Computed values

- Bi2Al4O9(100) deposited on WSe2(0001): r2SCAN+rVV10 with HSE06 band edges valence band offset (film relative to the substrate) -0.614 eV, conduction band offset (film relative to the substrate) 1.83 eV
- Pnnm Pd2B(101) on Pnnm FeAs2(010): r2SCAN+rVV10 with HSE06 band edges (remark: this method failed a lab check: a barrier's change between two metals on one substrate) electron barrier height 0.392 eV, hole barrier height 0.932 eV
- InN(10-10) on a Sr2NI(0001) substrate: r2SCAN+rVV10 W_sep 0.322 J/m², d_min (film–substrate) 3.17 Å, interface dipole Δ 0.761 eV
- film of PtSe2(0001) on Cu2MgSiS4(010): r2SCAN+rVV10 with HSE06 band edges (remark: this method failed a lab check: a barrier's change between two metals on one substrate) electron barrier height 2.23 eV, hole barrier height 0.875 eV